DFT results

We ran GGA-PBEsol on a (001)-oriented Ni$_5$Pt$_6$Mn surface (P2/m) (19.4 Å film) and found that its electron work function is 5.41 eV. We ran r²SCAN on a (010) film of FeCo5 (about 10 Å thick) and found that its electron work function is 4.43 eV. We ran HSE on a (10$\bar{1}$0)-oriented Ga$_3$NiRu$_2$Zr$_3$ surface (P$\bar{6}$2m) (12.3 Å film) and found that its electron work function is 3.96 eV. When a (0001)-oriented NiCo$_2$Ta surface (R$\bar{3}$m) (12.3 Å film) is calculated with HSE (remark: doubtful), the electron work function is 4.68 eV.